DFT results

| Compound | System | Theory | Remark | Dissociation energy ΔE_diss (intact molecule → two hydroxyls) [eV] |
|---|---|---|---|---|
| one added water molecule (whole or as two hydroxyls) in amorphous In-Ga oxide (In:Ga = 1:5) | at a site beside a void where it rests at charge 0 as two hydroxyls, with O bonded to Ga at 1.89 Å, In at 2.20 Å, Ga at 2.26 Å, and O bonded to Ga at 1.93 Å, Ga at 1.94 Å | HISS | a learned potential made the glass; not checked against measurements, and a related check on crystals missed; one site in one model | -0.62 |